r2SCAN meta-GGA run on CrPd (Pnma) finished: chromium 3d occupation number per atom = 4.9, DOS-weighted average of E − E_F over occupied Cr 3d states = -1.77 eV, palladium 4d occupation number per atom = 9.3, DOS-weighted average of E − E_F over occupied Pd 4d states = -3.23 eV
r²SCAN+U run on Ba₂FeO₆Te (I4/mmm) finished: barium 5p occupation number per atom = 5.9, VBM-referenced center of mass of the occupied Ba 5p partial DOS = -11.68 eV, iron 3d occupation number per atom = 6.2, VBM-referenced center of mass of the occupied Fe 3d partial DOS = -3.57 eV, tellurium 5s occupation number per atom = 0.7, VBM-referenced center of mass of the occupied Te 5s partial DOS = -10.63 eV
r²SCAN+rVV10 run on Cs₄Sb₂Se₅ (Cm) finished: cesium 5p occupation number per atom = 6.0, VBM-referenced center of mass of the occupied Cs 5p partial DOS = -8.07 eV, antimony 5s occupation number per atom = 1.7, VBM-referenced center of mass of the occupied Sb 5s partial DOS = -8.51 eV, antimony 5p occupation number per atom = 2.7, selenium 4p occupation number per atom = 4.9
r²SCAN+U run on LiMnO₄V (Cmcm) finished: manganese 3d occupation number per atom = 5.1, VBM-referenced center of mass of the occupied Mn 3d partial DOS = -2.31 eV, vanadium 3d occupation number per atom = 2.9, VBM-referenced center of mass of the occupied V 3d partial DOS = -4.39 eV, oxygen 2p occupation number per atom = 5.0, VBM-referenced center of mass of the occupied O 2p partial DOS = -3.57 eV
r2SCAN meta-GGA run on Fe₂La₄Mg₃ (P2/m) finished: lanthanum 5d occupation number per atom = 2.7, DOS-weighted average of E − E_F over occupied La 5d states = -1.42 eV, lanthanum 4f occupation number per atom = 0.1, DOS-weighted average of E − E_F over occupied La 4f states = -0.99 eV, iron 3d occupation number per atom = 6.8, DOS-weighted average of E − E_F over occupied Fe 3d states = -2.19 eV
r²SCAN+rVV10 run on Rb4AgI2Br (P2/m) finished: rubidium 4p occupation number per atom = 6.0, VBM-referenced center of mass of the occupied Rb 4p partial DOS = -11.11 eV, silver 4d occupation number per atom = 10, VBM-referenced center of mass of the occupied Ag 4d partial DOS = -2.85 eV, iodine 5p occupation number per atom = 5.7, VBM-referenced center of mass of the occupied I 5p partial DOS = -2.16 eV
r2SCAN meta-GGA run on Ba₂NbO₁₂Pt₃ (C2) finished: oxygen 2p occupation number per atom = 4.9, DOS-weighted average of E − E_F over occupied O 2p states = -3.13 eV
r²SCAN+rVV10 run on arsenic triacetate (R3c) finished: carbon 2p occupation number per atom = 2.5, VBM-referenced center of mass of the occupied C 2p partial DOS = -4.32 eV, hydrogen 1s occupation number per atom = 0.6, VBM-referenced center of mass of the occupied H 1s partial DOS = -4.08 eV, arsenic 4s occupation number per atom = 1.6, VBM-referenced center of mass of the occupied As 4s partial DOS = -7.40 eV